the reaction Hf(N(CH3)2)2(NH2)(Cp)* → Hf(N(CH3)2)2Cp(NH)* + H* on Hf/N-terminated HfN(100) by r²SCAN+rVV10//rev-vdW-DF2 (remark: the same calculation in rev-vdW-DF2 missed its lab check; the barrier may be too low, as DFT didn't follow the whole path) => activation energy from the adsorbed reactant 0.90 eV